r2SCAN+D4 run on zinc blende beryllium selenide (F-43m), at 10 GPa finished: ε_s = 7.0